DFT results

| Crystal | Space group | System | Functional | Result |
|---|---|---|---|---|
| Mo₃Ir | Pm3̄n | pressure: 7.5 GPa | PBEsol+DMFT | highest long-lived on-site d-electron moment in the paramagnetic (PM) phase 0.116 Bohr magnetons; largest instantaneous d-shell magnetic moment 1.762 Bohr magnetons; effective mass enhancement 1.103 |
| Fe₃Ga | Immm | uniaxial [010] strain of +2%, laterally clamped | PBEsol+DMFT | highest long-lived on-site d-electron moment in the paramagnetic (PM) phase 1.857 Bohr magnetons; largest instantaneous d-shell magnetic moment 2.376 Bohr magnetons |
| NbV2B6 | P6/mmm | - | PBEsol+DMFT | highest long-lived on-site d-electron moment in the paramagnetic (PM) phase 0.233 Bohr magnetons; largest instantaneous d-shell magnetic moment 1.796 Bohr magnetons; effective mass enhancement 1.215 |
| iron(II) sulfide (FeS) | P4/nmm | uniaxial [100] strain of +2%, laterally clamped | PBEsol+DMFT | highest long-lived on-site d-electron moment in the paramagnetic (PM) phase 0.289 Bohr magnetons; largest instantaneous d-shell magnetic moment 1.819 Bohr magnetons; effective mass enhancement 1.442 |
| Co₃In₂Ge | Cmmm | - | PBEsol+DMFT | highest long-lived on-site d-electron moment in the paramagnetic (PM) phase 0.283 Bohr magnetons; largest instantaneous d-shell magnetic moment 1.413 Bohr magnetons; effective mass enhancement 1.544 |
| HfV₂S₂Se₃Te | Cm | - | PBEsol+DMFT | highest long-lived on-site d-electron moment in the paramagnetic (PM) phase 0.843 Bohr magnetons; largest instantaneous d-shell magnetic moment 1.956 Bohr magnetons; effective mass enhancement 1.692 |
| LaNiBi | F4̄3m | - | PBEsol+DMFT | highest long-lived on-site d-electron moment in the paramagnetic (PM) phase 0.012 Bohr magnetons; largest instantaneous d-shell magnetic moment 0.955 Bohr magnetons |
| NbAl3 | P4/mmm | - | PBEsol+DMFT | highest long-lived on-site d-electron moment in the paramagnetic (PM) phase 0.087 Bohr magnetons; largest instantaneous d-shell magnetic moment 1.720 Bohr magnetons; effective mass enhancement 1.049 |
| ruthenium aluminide (RuAl) | Pmmn | - | PBEsol+DMFT | highest long-lived on-site d-electron moment in the paramagnetic (PM) phase 0.221 Bohr magnetons; largest instantaneous d-shell magnetic moment 1.504 Bohr magnetons; effective mass enhancement 1.274 |
| TiTaNbIr | F4̄3m | -1% (001) biaxial strain | PBEsol+DMFT | highest long-lived on-site d-electron moment in the paramagnetic (PM) phase 0.179 Bohr magnetons; largest instantaneous d-shell magnetic moment 1.725 Bohr magnetons; effective mass enhancement 1.099 |
| ScPtCoIn | F4̄3m | - | PBEsol+DMFT | highest long-lived on-site d-electron moment in the paramagnetic (PM) phase 1.038 Bohr magnetons; largest instantaneous d-shell magnetic moment 1.624 Bohr magnetons; effective mass enhancement 3.613 |
| Zr6Cr3CuIr2 | Cmmm | - | PBEsol+DMFT | highest long-lived on-site d-electron moment in the paramagnetic (PM) phase 1.375 Bohr magnetons; largest instantaneous d-shell magnetic moment 2.396 Bohr magnetons; effective mass enhancement 1.882 |
| rock-salt chromium nitride | Fm3̄m | - | PBEsol+DMFT | highest long-lived on-site d-electron moment in the paramagnetic (PM) phase 2.784 Bohr magnetons; largest instantaneous d-shell magnetic moment 3.004 Bohr magnetons |
| CaTi2Cu3 | P4/mmm | on the lattice of CaTi2Ir3 | PBEsol+DMFT | highest long-lived on-site d-electron moment in the paramagnetic (PM) phase 0.472 Bohr magnetons; largest instantaneous d-shell magnetic moment 1.726 Bohr magnetons; effective mass enhancement 1.397 |
| rhodium monoboride (RhB) | P6̄m2 | - | PBEsol+DMFT | highest long-lived on-site d-electron moment in the paramagnetic (PM) phase 0.047 Bohr magnetons; largest instantaneous d-shell magnetic moment 1.275 Bohr magnetons; effective mass enhancement 1.067 |
| MnPd₂PtO₆ | Cmmm | -0.75% (001) biaxial strain | PBEsol+DMFT | highest long-lived on-site d-electron moment in the paramagnetic (PM) phase 4.795 Bohr magnetons; largest instantaneous d-shell magnetic moment 4.816 Bohr magnetons |